Computed values

compound  case  method  remark  quadrupole coupling C_Q of ⁷¹Ga [MHz]  field-gradient asymmetry η
amorphous InGaZnO4 of low density (5.24 g/cm³)  Ga atom (bonded to 4 O; 3.27 Å from the defect) at an O vacancy (charge 0; the missing O was bonded to 1 In, 1 Ga and 1 Zn; nearest metals Zn at 1.7 Å, In at 1.7 Å, Ga at 2.8 Å, In at 3.1 Å and Ga at 3.3 Å)  DFT (r2SCAN)  such values missed their lab check; a learned potential made the glass  18.8  0.85